| crystal | theory | remark | result |
|---|---|---|---|
| silicon strontium oxynitride glass (Sr/(Si+Sr) = 0.49, N/(N+O) = 0.34) | DFT (r2SCAN) | a learned potential made the glass | formation energy -2.445 eV atom⁻¹ |
| Al0.61Nb0.39O1.89 glass | r2SCAN+rVV10 | a learned potential made the glass | mass density ρm 3.935 g/cm3; E-modulus 125 GPa; ⟨CN_cation⟩ 5.08; average nearest-neighbor bond length 1.888 Å; formation energy -3.05 eV atom⁻¹ |
| Y0.54Si0.27Ti0.12Hf0.07O1.73 glass | DFT (r2SCAN) | a learned potential made the glass | static dielectric constant ε0 14.0 |
| Si–C–N glass (86 at.% Si, 7 at.% C and 7 at.% N, mass density 2.292 g cm⁻³) | r2SCAN+rVV10 | a learned potential made the glass | E-modulus 117 GPa; average nearest-neighbor bond length 2.254 Å; formation energy 0.177 eV atom⁻¹; p -3.0 GPa |
| amorphous Hf75Ti16Sr9 oxide | DFT (r2SCAN) | a learned potential made the glass | static dielectric constant ε0 18.6 |
| Hf0.49Sc0.35La0.16O1.745 glass | r2SCAN+rVV10 | a learned potential made the glass | mass density ρm 7.134 g/cm3; E-modulus 120 GPa; ⟨CN_cation⟩ 6.30; average nearest-neighbor bond length 2.179 Å; formation energy -3.77 eV atom⁻¹ |
| amorphous Zn78Al22 oxide | r2SCAN with HSE06's shift | a learned potential made the glass | refractive index at 633 nm 1.917 |
| aluminum silicon oxynitride glass (Si/(Al+Si) = 0.43, N/(N+O) = 0.49) | DFT (r2SCAN) | a learned potential made the glass | static dielectric constant ε0 9.00 |
| amorphous Zr81Hf14Si5 oxynitride with 20% N | r2SCAN with HSE06's shift | a learned potential made the glass | calculated Tauc gap 3.74 eV; refractive index at 633 nm 2.321 |
| amorphous Si60B21Al19 oxide | r2SCAN with HSE06's shift | a learned potential made the glass | calculated Tauc gap 7.21 eV; refractive index at 633 nm 1.488 |
| Hf0.54Zr0.4Al0.06O1.97 glass | DFT (r2SCAN) | a learned potential made the glass | static dielectric constant ε0 20.3 |
| glassy Fe0.46Co0.38P0.16 | DFT (r2SCAN) | a learned potential made the glass | mass density ρm 7.688 g/cm3; ⟨CN⟩ 12.4; average nearest-neighbor bond length 2.535 Å; formation energy -0.0870 eV atom⁻¹ |